* amorphous indium zinc oxide with an atomic In:Zn ratio of 5:1, In atom (bonded to 5 O; 3.22 Å from the defect) at interstitial H (charge -1; as H on metal; nearest metals In at 1.9 Å, In at 2.0 Å, Zn at 2.7 Å, In at 3.2 Å and In at 3.4 Å): LAK on r2SCAN geometries (remark: such values missed their lab check, which had only other elements; a learned potential made the glass; usually not the lowest form at this charge) ¹¹⁵In quadrupolar coupling constant C_Q -298 MHz
* chlorinated α-Al2O3(0001), with 5.1 terminal Cl and 5.1 bridging OH per nm², reaction O-H* + Ta(NMe2)5 → O-Ta(NMe2)4* + HNMe2 (first ligand exchange), 1.37 nm² cell: HSE06-D3(BJ)//r2SCAN+rVV10 (remark: not checked against measurements; other bonds change too) overall reaction energy, from separated reactants to separated products -0.44 eV, reaction energy from separated reactants to adsorbed products, before desorption -0.99 eV, E_des of the gaseous product 0.54 eV
* bare (111)-oriented Al, band of the skeletal bend at C bonded to O and Ru (mixed with the skeletal bend at Ru bonded to three Al and six C; the 3rd highest in wavenumber of 3 such; one mode per cell) at the reacting site after the step Ru(dmbd)(CO)3 → Ru(dmbd)(CO)2* + CO* (dmbd = 2,3-dimethylbutadiene), computational cell 1.1 nm² in area: r2SCAN+rVV10 (remark: such values missed their lab check in r2SCAN+rVV10; the product may have lower forms) harmonic frequency 396 cm-1
* O dangling bond with two Hf back bonds close to the interface of amorphous HfO₂ on monolayer MoS₂, 1.4 Å into the amorphous HfO2 from interface 2, total charge 0, reaction: O-H + H′2 → O-H′ + HH′: HISS (remark: one path at one site in one model; not checked against measurements) Ea (forward) 1.41 eV, reverse barrier 1.43 eV, reaction energy (negative = exothermic) -0.02 eV
* amorphous In-Ga-Zn oxide (In:Ga:Zn = 1:1:2), O atom (bonded to 2 Ga and 2 Zn; to 1 In, 1 Ga and 2 Zn without the defect; 2.94 Å from the defect) at interstitial H (charge -1; as a hydroxyl; nearest metals Zn at 2.4 Å, In at 2.6 Å, In at 2.7 Å, Ga at 2.9 Å and Zn at 2.9 Å): LAK on r2SCAN geometries (remark: such values missed their lab check; a learned potential made the glass; it may ionize in a larger cell; metals trap two of the electrons, and in HSE06 such forms are almost never as stable as charge +1; includes a lasting rearrangement of the glass) electric quadrupole coupling constant C_Q of the O-17 nucleus 2.32 MHz
* (1̄11)-oriented monoclinic ZrO₂ after surface hydroxylation (4.5 × 10¹⁴ OH/cm² in bridging sites), Cl atom (bonded to Si) of intact adsorbed SiH2Cl2, surface coverage 0.75 nm⁻²: r2SCAN+rVV10 (remark: at best metastable, as a reacted form is lower; a bond of the surface opens) Cl-Si bond distance 2.14 Å, z − z(top heavy atom of the adsorbate-free surface) 2.8 Å
* Pt(111)/wz-Al₀.₆₇Sc₀.₃₃N(0001)/Pt(111) heterostructure under short-circuit conditions, 8 cation planes thick, ordered alloy with zigzag chains of the rarer cation, fcc Pt strained to fit the film, abrupt single-domain model, polarized from bottom to top, with one N vacancy in the layer of cation plane 6 from the bottom, one per 55 Å², neutral cell: PBEsol on r2SCAN+rVV10 geometries (remark: not checked against measurements) uncorrected vacancy formation energy referenced to N₂ at 0 K 3.55 eV
* metathesis reaction TaH₂Cl₃ + BH₃ → TaH₃Cl₂ + BH₂Cl in the gas phase: ωB97X-D3(BJ) distance between the newly bonded Ta and H atoms in the first product 1.73 Å, Mayer bond index for the Ta-H bond formed in the first product 0.95, first product's Hirshfeld charge on tantalum 0.52 e
* metathesis reaction TiI₄ + In(CH₃)₃ → Ti(CH₃)I₃ + In(CH₃)₂I in the gas phase: ωB97M-V//ωB97X-D3(BJ) Eckart tunneling correction factor for the highest transition state at 100 °C 1, Eckart tunneling correction factor for the highest transition state at 200 °C 1, Eckart tunneling correction factor for the highest transition state at 300 °C 1, Eckart tunneling correction factor for the highest transition state at 400 °C 1
* amorphous In2O3, O atom (bonded to 3 In; 3.97 Å from the defect) at interstitial H (charge +1; as a hydroxyl; nearest metals In at 2.6 Å, In at 2.6 Å, In at 2.6 Å, In at 2.7 Å and In at 2.8 Å): DFT (r2SCAN) (remark: such values missed their lab check; a learned potential made the glass; the sign means little, as η is near 1) electric quadrupole coupling constant C_Q of the O-17 nucleus 3.48 MHz, quadrupolar asymmetry 0.94
* zircon (ZrSiO₄), substitutional P on the Si site (PSi), net magnetization 1 μB (q = -2), 0 μB (q = -3), metastable geometry for q = -3: HISS (remark: one charge is never the lowest (negative U); a lower electronic state was found; such barriers missed their lab check, and real ones can be far lower) classical electron-capture energy barrier from the crossing of the configuration-coordinate curves, initial charge -2 0.19 eV, Marcus-theory energy barrier to electron capture, initial charge -2 0.16 eV
* silanol-terminated SiO₂ (α-cristobalite, (101) face) with 4.9 single ≡Si–OH sites per nm², N atom (in C4H12NOSi; bonded to H, C and Si; accepting an H bond from O, donating an H bond to O) of the adsorbed product of the step O-SiH2(NHtBu)* + OH → O-SiH(NHtBu)(OH)* + H (earlier: SiH2(NHtBu)2 binds at O-H and loses NHtBu as tBuNH2), surface coverage 0.61 nm⁻²: r2SCAN ΔSCF on r2SCAN+rVV10 geometries (remark: its lab check passed, but had no case like this; the product may have lower forms) N 1s BE (vs. E_vac of the adsorbate-free surface, one-point calibration to experiment) 404.01 eV
* reaction Pt(acac)2(g) + 3/2 SiH4(g) → Pt(s) + 3/2 SiH3OC(CH3)(CHC(CH3)(O))(g) + 1/2 CH3C(CH2)OH(g) + 1/4 C2H4(g) + 1/2 HCHO(g), acac: acetylacetonate: RPBE//rev-vdW-DF2 (remark: this method missed its lab check, putting depositions too far uphill) reaction energy (electronic) -0.80 eV, Gibbs reaction energy at 200 °C, all gases at 1 bar each -1.17 eV, Gibbs reaction energy at 300 °C, all gases at 1 bar each -1.26 eV, Gibbs reaction energy at 400 °C, all gases at 1 bar each -1.35 eV
* TiSi₂ (titanium disilicide) (Fddd, #70), Ar bound to the Ti vacancy, Ar coordination: 4 Ti + 10 Si, one Si atom shifted from Si site to Ti site: DFT (r2SCAN) Bader charge on Ar -0.21 e, volume of the Ar atom's Bader basin 16.0 Å^3
* product complex of the gas-phase protolysis Rh(Me-amd)(CO)2 + HBr → RhBr(CO)2 + HMe-amd, singlet; HMe-amd: N,N'-dimethylacetamidine, Me-amd: N,N'-dimethylacetamidinate: PBE0-D3(BJ)//ωB97X-D3(BJ) (remark: not checked against measurements) 298 K enthalpy referenced to the isolated reactants -155.9 kJ mol⁻¹
* monoclinic HfO2 (P21/c), S on O's site next to interstitial Cu, in its lowest form at each charge: DD-r2SCAN (remark: not checked against measurements) lowest diagonal component of the elastic dipole tensor in its principal axes, for charge state -1 and a Fermi level at the valence band edge (positive if it swells the crystal) 14.7 eV, P2 (principal elastic dipole components ordered P1 ≤ P2 ≤ P3, positive = expansive), q = -1, EF = E_VBM 26.5 eV, highest elastic dipole principal value for the defect with charge -1, Fermi level at the top of the valence band (expansion positive) 39.0 eV
* cubic calcium difluoride, fluorine divacancy (VF–VF), lowest-energy structure taken separately for each charge: hybrid DFT (HSE06) (remark: a doubtful electronic state; not checked against measurements) change in defect formation energy at -1.5% volumetric strain under hydrostatic deformation, charge state 0 19 meV, change in defect formation energy at +1.5% volumetric strain under hydrostatic deformation, charge state 0 -24 meV, ΔEf at -2% biaxial strain in the (001) plane, lowest-energy defect orientation, q = 0 -5 meV, ΔEf at +2% biaxial strain in the (001) plane, lowest-energy defect orientation, q = 0 -112 meV, strain-induced shift in formation energy for the lowest-energy defect orientation, uniaxial stress along [110], -1% strain, q = 0 2 meV, strain-induced shift in formation energy for the lowest-energy defect orientation, uniaxial stress along [110], +1% strain, q = 0 -20 meV
* Ta(110) (clean surface), ordered monolayer of the thiol C12H23F3S (R-SH → RS* + ½ H2, R = 12,12,12-trifluorododecyl), 3.26 molecules/nm², 1 per cell: rev-vdW-DF2 (remark: not checked against measurements) monolayer formation energy per molecule from the uncoated substrate and the vapor (negative values favorable) -3.96 eV, ΔE_rxn per unit area (vs uncoated surface + gas, negative if exothermic) -12.9 eV/nm², work function of the unfunctionalized surface 5.00 eV
* H₂O₂-induced oxidation in water of the In–As linkage in an In(OH)₂(H₂O)–AsH₂ cluster representing InAs, 1 M etchant, +6 explicit H2O, multi-step oxidation: r2SCAN-D4/SMD//B3LYP-D4 (remark: this method missed its lab check; the change with temperature is unreliable; the metal has fewer neighbors than in many solids, so may react far more easily than its film; the metal may hold too few waters; ωB97M-V's barriers on metals are below measured ones) log10 of the per-bond transition state theory rate in s⁻¹ at 80 °C in 1 M etchant 2.1
* Si(NHSiH₃)(OH)₂-NHSiH₃ cluster model of silicon nitride at the second transition state of NH₃-mediated Si–N bond hydrolysis in water, 3 further explicit waters, etchant at 1 mol/L, associative path; at this point: H transfer: ωB97M-V/SMD//B3LYP-D4 Si-N Wiberg bond order (bond to the leaving group) 0.51, IAO charge on the central Si atom 1.78 e, IAO charge on the leaving N -1.07 e
* α-AlF3(01-12) with one added AlF3 unit, reaction Al(dmae)2* + F* → AlF(dmae)2(g) (dmae = 2-dimethylaminoethoxide) at the added Al atom (originally bonded to 5 F), 1.92 nm² cell: RPBE//r2SCAN+rVV10 (remark: not checked against measurements) ΔE_des of the etch product 0.24 eV
* Mo(110) with 0.5 ML O in threefold hollows, (2×1), one impact of a neutral 25 eV Kr atom, normal incidence, aimed 0.1 Å from the highest Mo atom, on a line passing 1.77 Å from O 1.1 Å above the top and 1.78 Å from O 1.1 Å above the top, slab at 0 K, depth measured below the host's highest atom, negative above it: r2SCAN molecular dynamics (remark: one trajectory, not a mean) potential energy change at 63.2 fs 10.83 eV, potential energy change at 87.2 fs 11.46 eV, potential energy change at 111.2 fs 14.28 eV, potential energy change at 135.2 fs 16.44 eV, potential energy change at 183.2 fs 13.93 eV, potential energy change at 207.2 fs 9.99 eV
* ZnTe (F-43m) with P on 6.25% of the Te sites (1.1×10²¹ cm⁻³), periodic array of neutral dopants, at the undoped r2SCAN+rVV10 lattice, no spin-orbit coupling: DFT (r2SCAN) (remark: the same calculation in HSE06 missed its lab check) calculated hole-induced band gap change in the pristine host (jellium model, equal carrier density) 0.020 eV, optical gap widening in a charged cell of the undoped host with as many holes and a uniform negative background 0.472 eV, optical effective mass of the undoped host with the same number of holes in a jellium background 0.547 mₑ, unscreened plasma energy of the undoped host at the same hole concentration with a jellium background 1.67 eV
* amorphous indium gallium oxide with an atomic In:Ga ratio of 1:2, O atom (neighbours Ga at 1.85 Å (which has 4 O), Ga at 1.92 Å (4 O), In at 2.11 Å (5 O); 2.26 Å from the defect) at an O vacancy (charge +2; the missing O was bonded to 1 In and 2 Ga; nearest metals Ga at 2.0 Å, Ga at 2.3 Å, In at 2.5 Å, Ga at 2.9 Å and Ga at 3.1 Å): r2SCAN ΔSCF (remark: not checked against measurements; a learned potential made the glass; without the cell's charged background, about 0.2 eV higher per unit of positive charge) oxygen 1s core-level binding energy minus its mean value in the film without defects 0.45 eV
* amorphous indium zinc oxide with an atomic In:Zn ratio of 1:3, Zn atom (bonded to 5 O; 2.63 Å from the defect) at interstitial H (charge -1; as a hydroxyl; nearest metals Zn at 2.5 Å, In at 2.5 Å, Zn at 2.6 Å, In at 2.7 Å and Zn at 2.7 Å): HSE06 on r2SCAN geometries (remark: such values missed their lab check; a learned potential made the glass; it may ionize in a larger cell; metals trap two of the electrons, and in HSE06 such forms are almost never as stable as charge +1) ⁶⁷Zn quadrupolar coupling constant C_Q 24.7 MHz
* Zn-substituted 3C-SiC (F-43m) at a doping level of 1.5×10²¹ atoms/cm³ (3.12% of C lattice positions), neutral dopants in a periodic supercell, undoped r2SCAN lattice parameters, without SOC: TASK on r2SCAN geometries (remark: not checked against measurements; the valence band edge is ill-defined) calculated centroid of the majority-spin Zn p-derived in-gap level, measured from the valence band maximum 1.24 eV, calculated majority-spin Zn p in-gap band minimum relative to the VBM 0.90 eV, calculated highest energy of the majority-spin Zn p-like gap state above the top of the valence band 1.51 eV, occupancy of the majority-spin Zn p level in the band gap 100 %, fraction on the zinc atom of the majority-spin Zn p level in the gap 29 %
* an extra O atom in amorphous Ru46W28N26, in one cell, at the highest saddle of the easiest endless path, with nearby atoms W 1.95, Ru 1.98, Ru 2.00 Å away, without zero-point energy: PBEsol on rescaled r2SCAN geometries (remark: not checked against measurements; the glass itself settled at a site, which makes this unsure; a most stable site has a host atom moved to another place, and a lower one may have been missed; for H in metallic glasses such barriers are mostly above the measured ones; a learned potential made the glass) Ea,diff 2.24 eV
* O vacancy filled by one H in amorphous In-Ga-Sn oxide, In:Ga:Sn atomic ratio 1:1:1, averaged over sites: DD-PBE0 (remark: a learned potential made the glass; not checked against measurements; some of its traps are shallow in r2SCAN, and may ionise in a larger cell; at some sites another trap is over 1 eV lower) transition level ε(+/−) measured down from the CBM -0.37 eV, Ec − E(+1/-1), both charge states taken after any downhill hop -0.51 eV
* the product complex of the gas-phase silylation Cu(iPr-amd) + Si2Cl6 → Cu(SiCl3) + SiCl3N(C(CH3)(NCH(CH3)2))(CH(CH3)2), singlet; iPr-amd: N,N'-diisopropylacetamidinate: PW6B95-D3(BJ)//ωB97X-D3(BJ) (remark: not checked against measurements) 298 K enthalpy referenced to the isolated reactants -243.9 kJ mol⁻¹
* Si(100)-(2×1), with one H on each dimer atom, C atom (in C9H17N2Zr; bonded to 3 H and N; one of 4 alike) of the adsorbed product of the step Si-H* + ZrCp(NMe2)3 → Si-Zr(C5H5)(NMe2)2* + HNMe2, coverage 0.85 per nm²: HSE06 ΔSCF on r2SCAN+rVV10 geometries (remark: not checked against measurements; the product may have lower forms) C 1s BE shift vs. C bonded to 3 H and N in ZrCp(NMe2)3(g) -0.25 eV
* reaction (Cp)* → cyclo[CCHCHCHCH]* + H* on Ir(211) precovered with 5.5 O per nm², slab area 1.09 × 10⁻¹⁴ cm² per cell: rev-vdW-DF2 (remark: this method missed its lab check on clean surfaces' barriers) activation energy (Ea) relative to the adsorbed reactant state 1.07 eV, Ea,rev (from separately adsorbed products) 0.90 eV, ΔEa,app (covered − clean), with gas-phase reference states 1.05 eV
* gas-phase ligand-exchange TS for WO₂Cl₂ + Ga(CH₃)₃ → WO₂(CH₃)Cl + Ga(CH₃)₂Cl, reaction path with 2S+1 = 1: ωB97X-D3(BJ) forming Ga–Cl bond length 3.78 Å, Mayer's bond order for the nascent gallium-chlorine bond 0.00